DFT results

We ran MACE-MPA-0 (machine-learned potential) on zirconium germanate (ZrGeO₄) (P-4m2) and found that its formation enthalpy is -2.42 eV atom⁻¹.

We ran DFT-PBE on ZrCS (C2/m) (+1% biaxial strain in the (001) plane) and found that its largest Zr–ligand distance in the first coordination shell is 2.728 Å and its ε_⊥ (normal to the (001) plane) is -0.647 %.

We ran DFT-PBEsol on LuYAl₂O₆ (P4/mmm) and found that its volume is 9.9 Å^3/atom.

When CsSbP₂ (Fd-3m) is calculated with DFT-PBEsol, the DOS within ~0.2 eV of E_F is 0.858 states/eV per atom.